Computed values

We ran TASK on r2SCAN geometries on 3C-SiC (F-43m) containing 1.8×10²¹ cm⁻³ of substitutional As_Si (3.7% of the Si sublattice) (periodic array of neutral dopants, at the undoped r2SCAN lattice, no spin-orbit coupling) (remark: not checked against measurements) and found that its number of free electrons per dopant is 1.

We ran r²SCAN on an O atom (of a hydroxyl; neighbours Zn at 2.11 Å (which has 5 O), In at 2.24 Å (6 O), Zn at 2.48 Å (5 O); H at 0.988 Å; 0.99 Å from the defect) at interstitial H (charge -1; as a hydroxyl; nearest metals In at 2.5 Å, In at 2.5 Å, In at 2.7 Å, Zn at 2.8 Å and Zn at 2.8 Å) in amorphous InGaZnO4 (cooled at 3 K/ps) (remark: such values missed their lab check; a learned potential made the glass; it may ionize in a larger cell; metals trap two of the electrons, and in HSE06 such forms are almost never as stable as charge +1; includes a lasting rearrangement of the glass) and found that its quadrupole coupling C_Q of ¹⁷O is -5.29 MHz and its field-gradient asymmetry η is 0.69.

We ran ωB97M-V//r2SCAN+rVV10 on the reaction O-H* + HfCl4 → O-HfCl3* + HCl at a full inhibitor layer of ethanol (bound by EtOH + OH* → C2H5O* + H2O; 5.9 per nm²), less one molecule per cell, on a-HfO2 with a surface OH coverage of 6.7 per nm² (1.19 nm² cell) (remark: not checked against measurements; one patch of a glass that a learned potential made) and found that its transition-state energy (relative to the separated reactants) is 0.33 eV, its activation barrier (from the adsorbed state) is 1.00 eV, its shift of the transition-state energy by the inhibitor (inhibited less uninhibited surface, each at its best site) is 1.93 eV, its reaction energy (from the separated reactants to the adsorbed products) is 0.31 eV and its reaction energy (from the separated reactants to the separated products) is 0.53 eV.

When thermal ALD of NbSi2 on Si-terminated NbSi2(10-12) from Nb(CH3)3Cl2, then SiH3CH3 (doses: 10 Pa for 2 s then 100 Pa for 10 s, with 5 s purges) is calculated with a mean-field microkinetic model on RPBE//rev-vdW-DF2 (worse than guessing on published processes) (remark: this model missed its lab check; the model has no sink for the precursor's carbon, so any that stays limits growth; some by-products' volatility is assumed; saturation is unsure, as dense layers rebuild the surface; no growth of NbSi2, with solid SiC favoured; that may be false, as this functional puts deposition too far uphill), the net Nb growth per cycle (400 °C) is 0.00 atoms/nm² and the net Si growth per cycle (400 °C) is 0.00 atoms/nm².

When a regular Si-O bond near the interface of amorphous SiO2 on amorphous InGaZnO4 (model 2) (2.1 Å into the amorphous SiO2 from interface 1, total charge 0, reaction: Si-O + HCl → Si-Cl + H-O) is calculated with r2SCAN+rVV10 + transition-state theory with a kT/h prefactor (remark: one path at one site in one model; may include a change elsewhere in the stack; not checked against measurements), the log10 of the zero-point-corrected forward rate per second (at 125 °C) is -7.3, the log10 of the zero-point-corrected forward rate per second (at 400 °C) is 1.2, the log10 of the zero-point-corrected reverse rate per second (at 125 °C) is 10.0 and the log10 of the zero-point-corrected reverse rate per second (at 400 °C) is 11.4.

We ran scalar-relativistic LDA on the isolated neutral Cu–Hg diatomic system (lowest electronic state found, relative to the separate atoms) (remark: not checked against measurements) and found that its interaction energy (0.35 Å apart) is 8105.9 eV, its interaction energy (0.4 Å apart) is 5530.3 eV, its interaction energy (0.45 Å apart) is 3903.0 eV, its interaction energy (0.5 Å apart) is 2808.6 eV, its interaction energy (0.6 Å apart) is 1479.6 eV and its interaction energy (0.7 Å apart) is 816.6 eV.

We ran ωB97M-V//PBE0-D3(BJ) on the gas-phase reaction NiBr2 + NH3 → NiBr(NH2) + HBr (remark: not checked against measurements) and found that its reaction enthalpy at 298 K is 95.2 kJ/mol, its Gibbs energy of reaction at 298 K and 1 bar is 90 kJ/mol, its Gibbs energy of reaction at 500 K and 1 bar is 86 kJ/mol and its Gibbs energy of reaction at 700 K and 1 bar is 82 kJ/mol.

We ran optB88-vdW//rev-vdW-DF2 on the reaction Me-amd* → CH3NC(CH2)NCH3* + H* on Si-terminated NiSi2(111) (Me-amd: N,N'-dimethylacetamidinate) (remark: the same calculation in rev-vdW-DF2 missed its lab check) and found that its activation barrier from the adsorbed reactant is 1.00 eV.

When the polar Pca2₁ phase of HfO2 with 6.25 cat.% In and compensating vacancies on 1.56% of O sites ((111) film at +2% biaxial strain, one quasi-random Hf30In2O63 cell, single domain, axis 1 the long one and 3 along the polarization as counted from fluorite) is calculated with GGA-PBEsol (remark: not checked against measurements), the elastic constant C44 is 78 GPa, the elastic constant C55 is 63 GPa and the elastic constant C66 is 101 GPa.

When interstitial Ir in wurtzite GaN (P63mc) (net spin 1 μB at charge 0 and 0 μB at charge -1) is calculated with HSE, the mass-weighted displacement ΔQ between the charge states (0/-1) is 1.27 amu^½ Å and the largest displacement of an atom between the charge states (0/-1) is 0.13 Å.

When the gas-phase dissociative ionization e⁻ + MoO2Cl(NEtMe) → MoO2(NEtMe) + Cl⁺ + 2 e⁻ is calculated with r2SCAN-D4//ωB97X-D3(BJ) (remark: not checked against measurements), the thermochemical threshold energy at 0 K is 17.49 eV.

We ran binary-encounter-Bethe (BEB) theory on Hartree-Fock orbitals with an ωB97M-V threshold on gaseous Mg(NH2)(OtBu) (name: amido(tert-butoxo)magnesium) (remark: not checked against measurements) and found that its total electron-impact ionization cross section at 10 eV is 0.180 Å², its total electron-impact ionization cross section at 12 eV is 0.721 Å², its total electron-impact ionization cross section at 15 eV is 2.21 Å², its total electron-impact ionization cross section at 20 eV is 6.02 Å², its total electron-impact ionization cross section at 30 eV is 11.6 Å² and its total electron-impact ionization cross section at 50 eV is 16.3 Å².